(100) La₄As₂O₃S₆ surface in Iba2, outermost layer AsS, subsurface S, S and La, from the bulk band edges / r2SCAN meta-GGA / ionization potential (IP) 6.6 eV
(20-1) Ba₂CrO₅ surface in C2/m, outermost layer 2 O, subsurface Cr, from the bulk band edges / HSE06 hybrid DFT / ionization potential (IP) 5.5 eV
ZrCuSiAs-type LaZnAsO in P4/nmm, (100) surface, ending in LaZnAsO over LaZnAsO, from the bulk band edges / r2SCAN meta-GGA / ionization potential (IP) 3.8 eV
double perovskite Ca2FeOsO6 in P21/c, (010) surface, ending in half a plane of O over half a plane of O, Ca, O, FeOs, O, Ca, 2 O, 2 O and Ca, from the bulk band edges / r²SCAN+U / ionization potential (IP) 5.1 eV